Compound & Symmetry & System & Functional & Remark & Result \\
\hline
Ag$_3$As$_2$NO$_7$Sc & Cm, No. 8 & close pair & optPBE-vdW & - & net spin moment of the cell 2 μB; largest spin moment on one atom 0.648 μB \\
Ba$_2$O$_6$SnTi & Fm$\bar{3}$m, No. 225 & P-on-O substitution (P$_{\mathrm{O}}$), 4.17% P & TASK & - & net spin moment of the cell 1 μB; largest spin moment on one atom 0.366 μB \\
Cu2CdSnTe4 & I-42m & Ni substituting for Cu, 1 in 8 & DFT-PBEsol & doubtful & net spin moment of the cell 0.241 μB; largest spin moment on one atom 0.126 μB \\
Co$_2$Ta & Fd$\bar{3}$m, No. 227 & Hf-on-Ta substitution (Hf$_{\mathrm{Ta}}$), 1 in 8 & DFT-PBEsol & doubtful & net spin moment of the cell 5.389 μB \\
ε-indium(II) selenide & - & Nb-on-Se substitution (Nb$_{\mathrm{Se}}$) (site 2 of 2), 1 in 16 & hybrid DFT (HSE06) & doubtful & net spin moment of the cell 1 μB; largest spin moment on one atom 0.821 μB \\
Ca$_2$I$_6$Mn & - & neutral Mn vacancy (V$_{\mathrm{Mn}}$) in a sheet, 36-atom cell & DFT-PBEsol & - & net spin moment of the cell 13 μB; largest spin moment on one atom 4.080 μB \\
GaAl3P2As2 & Cmm2 & neutral P vacancy, 32-atom cell & WC & doubtful & net spin moment of the cell 0.323 μB; largest spin moment on one atom 0.043 μB \\
beta-vanadia & - & Ir-on-vanadium substitution (Ir$_{\mathrm{V}}$) (4-fold site), 1 in 8 & r²SCAN+rVV10 & - & net spin moment of the cell 2 μB; largest spin moment on one atom 0.778 μB \\
MgVO2 & C2/m & Sr substituting for Mg, 1 in 8 & r²SCAN+rVV10 & - & net spin moment of the cell 0.000 μB; largest spin moment on one atom 2.316 μB \\
epsilon-Al$_8$Fe$_5$ & - & Sb-on-Al substitution (Sb$_{\mathrm{Al}}$) (12-fold site), 1 in 16 & hybrid DFT (HSE06) & doubtful & net spin moment of the cell 19.93 μB \\
SrAl2As2 & R-3m & Ge substituting for Al, 1 in 14 & DFT (r2SCAN) & - & net spin moment of the cell 1 μB; largest spin moment on one atom 0.135 μB \\
TiSi3O8 & C2 & neutral Si vacancy (site 1 of 2), 24-atom cell & optB88-vdW & - & net spin moment of the cell 2 μB; largest spin moment on one atom 0.853 μB \\
MgO$_4$SnZn$_2$ & Pmm2, No. 25 & neutral Sn vacancy (V$_{\mathrm{Sn}}$), 32-atom cell & r²SCAN+D3(BJ) & doubtful & net spin moment of the cell 0.444 μB; largest spin moment on one atom 0.070 μB \\
Ba$_2$LaO$_6$Ta & R$\bar{3}$, No. 148 & K-on-La substitution (K$_{\mathrm{La}}$), 1 in 4 & DFT (r2SCAN) & - & net spin moment of the cell 2 μB; largest spin moment on one atom 0.150 μB \\
tetragonal perovskite O$_3$SnTi & - & Al-on-Sn substitution (Al$_{\mathrm{Sn}}$), 25% Al & MVS & - & net spin moment of the cell 1.001 μB; largest spin moment on one atom 0.277 μB \\
BaF$_8$Mo$_2$ & Immm, No. 71 & neutral F vacancy (V$_{\mathrm{F}}$) (site 1 of 3), 33-atom cell & DFT (r2SCAN) & not the ground state & net spin moment of the cell 19 μB; largest spin moment on one atom 2.058 μB \\
GeN$_2$Sr & P2$_1$/c, No. 14 & neutral Li interstitial (Li$_{\mathrm{i}}$), 32-atom cell & DFT (r2SCAN) & - & net spin moment of the cell 1 μB; largest spin moment on one atom 0.211 μB \\
In$_4$N$_3$P & Pm, No. 6 & neutral P interstitial (P$_{\mathrm{i}}$), 32-atom cell & DFT (r2SCAN) & - & net spin moment of the cell 1 μB; largest spin moment on one atom 0.203 μB \\
geikielite (MgTiO3) & R-3 & Cd substituting for Ti, 25% Cd & PBEsol+SOC & - & net spin moment of the cell 1.998 μB; largest spin moment on one atom 0.431 μB; largest orbital moment on one atom, in size 0.016 μB \\
Lu2Si2O7 & C2/m & Ta substituting for Lu, 25% Ta & mBEEF & - & net spin moment of the cell 2 μB; largest spin moment on one atom 1.448 μB \\
Ag$_2$Ni$_7$ & P$\bar{3}$1m, No. 162 & neutral Ni vacancy (V$_{\mathrm{Ni}}$) (next to 6 Ag and 6 Ni), 27-atom cell & DFT-PBEsol & doubtful & net spin moment of the cell 11.46 μB \\
Cl$_6$CsV & F$\bar{4}$3m, No. 216 & Mo-on-vanadium substitution (Mo$_{\mathrm{V}}$), 1 in 4 & DD-PBE0 & - & net spin moment of the cell 1 μB; largest spin moment on one atom 0.864 μB \\
clinopyroxene magnesium metagermanate & - & Cu-on-Mg substitution (Cu$_{\mathrm{Mg}}$) (site 1 of 2), 1 in 8 & DFT (r2SCAN) & - & net spin moment of the cell 1 μB; largest spin moment on one atom 0.725 μB \\
scheelite-type barium tungsten oxide & - & Lu-on-Ba substitution (Lu$_{\mathrm{Ba}}$), 1 in 4 & r²SCAN+SOC & doubtful & net spin moment of the cell 0.955 μB \\